When AlCa₄Ga₂ (space group R3̄m) is calculated with r²SCAN, the cell parameter a is 5.161 Å, the unit-cell edge length c is 25.34 Å, the density ρ is 2.784 g/cc, the mean nearest-neighbor separation is 3.149 Å and the shortest nearest-neighbor distance is 3.113 Å.
When Hf₂ScSi₂ (100) (space group P4/mbm) (7.0 Å film) is calculated with TM, the work function φ is 3.74 eV.
When Nb3B4 (space group C2/m) is calculated with r²SCAN+SOC, the electronic DOS in a window of about ±0.4 eV centered on the Fermi energy is 0.287 states/eV per atom.
When Ni(V) in scheelite-type yttrium orthovanadate (10% Ni) is calculated with r²SCAN (remark: doubtful: the cells may be in different spin or electronic states, so their differences needn't come from the stated change), the total magnetization of the cell is 3 μB and the largest atomic spin magnetic moment is 1.471 μB.
We ran HSEsol on the (110) surface of OsAl (space group Pm-3m) (6.4 Å film) and found that its electronic DOS in a window of about ±0.2 eV centered on the Fermi energy is 0.644 states/eV per atom.
When Pb2TaRuO6 (space group R-3) is calculated with GGA-PBEsol, the polycrystalline transverse sound velocity is 2.154 km/s and the Debye temperature Θ_D from the average sound velocity is 311.4 K.
We ran HSE on P(O) (site 7 of 7) in CsHO₇S₂ (space group P1̄) (1 in 28) and found that its cell parameter a is 5.646 Å, its cell length b is 8.501 Å, its unit-cell edge length c is 9.096 Å, its mean dopant–neighbour distance over the 2 closest atoms is 2.165 Å and its relative variation of the volume per atom is 4.835 %.
When HfS₈TiZr₂ (space group P1) is calculated with r²SCAN+D3(BJ), the cell parameter a is 3.603 Å, the cell length b is 6.242 Å and the unit-cell edge length c is 12.17 Å.
We ran r²SCAN+SOC on the (001) surface of ZrGe (space group Pnma) (13.4 Å film) and found that its work function φ is 3.73 eV.
When a two-dimensional structure of germanium monoxide (space group Imm2) (2 layers) is calculated with rVV10, the cleavage energy E_cl is 0.19 J m⁻².
When neutral V(In) (site 2 of 4) in AlAs₂In₂Sb (space group P1) (24-atom cell, from the pure elements) is calculated with r²SCAN (remark: doubtful), the energy of formation is 2.73 eV.
When MoTa₃W (001) (space group C2/m) (11.1 Å film) is calculated with r²SCAN+SOC, the electronic DOS in a window of about ±0.2 eV centered on the Fermi energy is 0.855 states/eV per atom.
We ran PET-OMat-S (machine-learned potential) on CoHfScZn (space group P4mm) and found that its elastic stiffness coefficient c44 is 44.99 GPa, its Poisson's ratio (Voigt–Reuss–Hill average) is 0.304, its polycrystalline longitudinal sound velocity is 4.322 km/s, its polycrystalline transverse sound velocity is 2.293 km/s and its Debye temperature Θ_D from the average sound velocity is 296.5 K.
When a slab model of the (112̄0) surface of InNTi₂ (about 9 Å thick (on the ordered crystal's own axes), with Sc for the outermost In) is calculated with HSE, the calculated E_gap is 0.00 eV.
When MoRh (110) (space group P4/mmm) (7.7 Å film) is calculated with MS0, the electronic DOS in a window of about ±0.2 eV centered on the Fermi energy is 1.036 states/eV per atom.
When HfMgPdZr (space group P4mm) is calculated with HISS, the electronic DOS in a window of about ±0.4 eV centered on the Fermi energy is 0.431 states/eV per atom.